Simulation summary

Compound & Symmetry & Functional & Calculated smallest direct gap [eV] \\
\hline
hexagonal Na3P & P63/mmc & r2SCAN & 0.993 \\